Simulation summary

Crystal	Symmetry	Case	Functional	Remark	Surface energy per unit area [J/m^2]	lab value
AsGa<sub>2</sub>InP<sub>2</sub>	Imm2, orthorhombic	(100) surface plane, film thickness 8.1 Å	PET-OMat-S (machine-learned potential)	-	0.57	-
Cd<sub>2</sub>HgSeTe<sub>2</sub>	P3m1, trigonal	(11-20) surface plane, film thickness 4.5 Å	DFT-PBEsol	-	0.20	-
ordered CdSe<sub>0.6</sub>Te<sub>0.4</sub>	Imm2, orthorhombic	(100) surface plane, film thickness 9.0 Å	bond-order (force field)	-	0.65	-
Ag<sub>2</sub>Sc	I4/mmm, tetragonal	(001) surface plane, film thickness 13.5 Å	optB88-vdW	-	1.57	-
hcp Rh	P63/mmc	(11-20) surface, 5.5 Å film	DFT-PBEsol	doubtful: it includes the strain energy of another functional's geometry	2.87	-
SSiZr	P4/nmm, tetragonal	(100) surface plane, film thickness 7.0 Å	DFT (r2SCAN)	-	1.61	-
CoMo	P4/mmm, tetragonal	(101) surface plane, film thickness 17.0 Å	rVV10	doubtful: it includes the strain energy of another functional's geometry	2.77	-
ordered Hf<sub>0.5</sub>Ti<sub>0.5</sub>Si<sub>2</sub>	Amm2, orthorhombic	(010) surface plane, film thickness 3.6 Å	PET-MAD-S 1.6 (machine-learned potential)	-	1.91	-
MoNb<sub>3</sub>W<sub>2</sub>	P3m1, trigonal	(11-20) surface plane, film thickness 9.1 Å	DFT (LDA)	doubtful: it includes the strain energy of another functional's geometry	2.98	-
orthorhombic GeNi	Pnma, orthorhombic	(001) surface plane, film thickness 5.7 Å	DFT-PBEsol	-	1.59	-
chlorargyrite (AgCl)	-	(001) surface plane, film thickness 10.9 Å	DFT-PBE	doubtful: it includes the strain energy of another functional's geometry	0.10	-
dhcp Co	P6<sub>3</sub>/mmc, hexagonal	(0001) surface plane, film thickness 13.9 Å	MEAM (force field)	-	2.09	Co (phase not stated): mean surface energy = 2.282 J/m² (high temperature, printed temperature unit doubtful)
rock salt PbS	-	(001) surface plane, film thickness 5.9 Å	PET-MAD-S 1.6 (machine-learned potential)	-	0.13	-
Ni<sub>3</sub>Pt<sub>2</sub>	C2/m, monoclinic	(001) surface plane, film thickness 8.3 Å	MEAM (force field)	-	2.04	-
ordered SrHf<sub>0.5</sub>Ti<sub>0.5</sub>O<sub>3</sub>	I4/m, tetragonal	(100) surface plane, film thickness 5.6 Å	MACE-MPA-0 (machine-learned potential)	-	0.87	-
PdAuSn8	C222	(010) surface, 17.4 Å film	DFT-PBEsol	-	0.46	-
GeIrPtSi	Pmc2<sub>1</sub>, orthorhombic	(010) surface plane, film thickness 6.1 Å	MACE-MPA-0 (machine-learned potential)	-	1.63	-
NiSi	Pmmn, orthorhombic	(100) surface plane, film thickness 8.9 Å	DFT-PBEsol	-	1.79	-
In2ScAlN4	Cm	(010) surface, 8.6 Å film	DFT-PBE	-	1.31	-
AsGa<sub>3</sub>Sb<sub>2</sub>	P3m1, trigonal	(11-20) surface plane, film thickness 8.5 Å	PET-OMat-S (machine-learned potential)	-	0.43	-
INSr<sub>2</sub>	R-3m, rhombohedral	(11-20) surface plane, film thickness 5.9 Å	PBEsol+D3(BJ)	-	1.02	-
Ba-122 (As<sub>2</sub>BaFe<sub>2</sub>)	-	(101) surface plane, film thickness 3.8 Å	PW91	doubtful: it includes the strain energy of another functional's geometry	1.09	-
SC16 AsGa	-	(110) surface plane, film thickness 12.2 Å	PET-OMAD-S+D3(BJ) (machine-learned potential)	-	1.05	AsGa (F-43m): surface energy = 0.87 J/m² ((110) face, fracture energy, fracture experiments)
MnNiTe2	R-3m	(11-20) surface, 7.6 Å film	PET-OMat-S (machine-learned potential)	-	0.43	-